{"compound": "Ta2Nb2Ru", "space_group": "I4/mmm", "method": "r2SCAN", "reflectance at 450 nm [%]": 56, "reflectance at 550 nm [%]": 62, "reflectance at 633 nm [%]": 64, "reflectance at 650 nm [%]": 65}